formula; symmetry; method; result
TiCrMnIr; F-43m, cubic; r2SCAN meta-GGA; "interband ε2 at 0.5 eV 13; interband ε2 at 0.75 eV 26; interband ε2 at 1 eV 39; interband ε2 at 1.25 eV 33; interband ε2 at 1.5 eV 36; interband ε2 at 2 eV 31"
Mg2CuZn3; R-3m; r2SCAN meta-GGA; V/N 15.4 Å³/atom